rev-vdW-DF2 on r²SCAN+rVV10 geometries run on one Re atom on free-standing graphene with a divacancy whose 4 rim atoms are replaced by N and O in turn (remark: the same calculation in r2SCAN+rVV10 missed its lab check; a lower state that displaces an atom of the sheet isn't counted) finished: adsorption energy at the most stable site, relative to the isolated atom (positive = bound) = 4.24 eV, most favorable site energy, adatom on the perfect sheet as reference = -4.19 eV